{"compound": "TiN(111) terminated by a full O overlayer where the next N plane would sit, with one H per three O", "system": "reaction C6H11O* + H* → C6H12O at a full inhibitor layer of 3-hexyne (bound by hexyne + H* → C6H11*; 3.1 per nm²), simulation cell cross-section 1.62 nm²", "method": "transition-state theory on optB88-vdW//r²SCAN+rVV10", "remark": "r2SCAN+rVV10 missed its lab check on layers' densities and losses; the loss may only thin the layer", "log10(net TOF / s⁻¹) at 150 °C, without competing reactions": -10.9, "log10(net TOF / s⁻¹) at 250 °C, without competing reactions": -5.1, "log10(net TOF / s⁻¹) at 350 °C, without competing reactions": -1.2, "log10(net TOF / s⁻¹) at 450 °C, without competing reactions": 1.4}
{"compound": "clean Cu(110)", "system": "reaction Ru(tmm)(CO)3 → Ru(CO)3* + tmm* (Ru(tmm)(CO)3 = tricarbonyl(trimethylenemethane)ruthenium) at a full inhibitor layer of aniline (bound by aniline → C6H6N* + ½ H2; 3.7 per nm²), A = 1.08 nm², P = 10 Pa", "method": "transition-state theory on r²SCAN+rVV10", "remark": "not checked against measurements; a surface atom is drawn up, over an unknown barrier; from a constrained structure, not a true saddle; the final products' energy is unknown; with estimated vibrations", "log10(net TOF / s⁻¹) at 150 °C, without competing reactions": -47.5, "log10(net TOF / s⁻¹) at 250 °C, without competing reactions": -38.7, "log10(net TOF / s⁻¹) at 350 °C, without competing reactions": -32.6}